Computed values

## L12 CrNi3
DFT-r2SCAN results
magnetic moment: 0.55 μB/atom

## Fe3Al2Pb (space group P-3m1)
PET-OMat-S (machine-learned potential) results
remark: without LO-TO splitting
highest zone-center phonon: 296 cm-1